## Ca4GeS5 (#79)
DFT (r2SCAN) results
distance to the next valence band: 1.22 eV

## NaGdBr4 (P-1)
r2SCAN+rVV10 results
energy above hull: 19 meV/atom
cohesive energy: 3.88 eV/atom
density: 4.73 g/cm³

## Sc6SiSe2S3 (#12)
DFT (r2SCAN) results
reflectance (450 nm): 30 %
reflectance (550 nm): 30 %
reflectance (633 nm): 24 %
reflectance (650 nm): 23 %

## CsPbPdF6 (#74)
DFT (r2SCAN) results
nearest neighbours (Pd–F): 1.96 Å
nearest neighbours (Pb–F): 2.38 Å
nearest neighbours (Cs–F): 2.93 Å

## AgHgPO4 (#43)
DFT (r2SCAN) results
electron mass (along b): 0.31 m_e
electron mass (along c): 0.63 m_e
electron mass (along a): 0.76 m_e

## Mg5Zn4 (#12)
DFT (r2SCAN) results
mean Bader basin volume (Mg): 7.9 Å³
mean Bader basin volume (Zn): 33.1 Å³

## Fe2RhBr8 (Cm)
r2SCAN+U+rVV10 results
formation energy: -0.57 eV per atom

## BaSrCa2Au (#123)
DFT (r2SCAN) results
interband ε2 (3 eV): 4.0
interband ε2 (5 eV): 2.5